Simulation summary

* aqueous [Ta(C4H4O6)(OH)3(H2O)], distorted octahedral, singlet, ligand bound by 1 alcohol O and 1 carboxyl O, protonated at alcohol O and carboxyl O; ligand, in any protonation state: L-tartrate: ωB97M-V/SMD//B3LYP-D4 with no outer waters Wiberg bond order from Ta to the ligand's alcohol O 0.82, Ta–O(carboxyl) Wiberg bond index 0.47, Ta–OH Wiberg bond index (min) 0.93, largest Wiberg index between tantalum and any coordinated OH⁻ 0.97, Wiberg bond index for Ta–O(aqua) 0.30